[r²SCAN+rVV10] ZrGeO4(001) on top of AgInO2(01-12): interfacial work of separation = 1.17 J/m², minimum interfacial distance = 2.05 angstrom, interface dipole barrier = 1.44 eV